| crystal | symmetry | case | theory | remark | quadrupole coupling eQVzz/h of ⁷⁵As [MHz] | net spin on the atom (in its Voronoi cell) [electrons] |
|---|---|---|---|---|---|---|
| zinc-blende GaAs | F-43m | Se on As's site next to interstitial H, charge +1, spin 1/2, about C3v symmetry, nucleus: As with 4 Ga at 2.42 to 2.46 Å, 3.63 Å from the atom with the most spin, mean of 3 alike | DD-PBE0 on HSE06 geometries | this charge is never the stable one | 12.7 | 0.009 |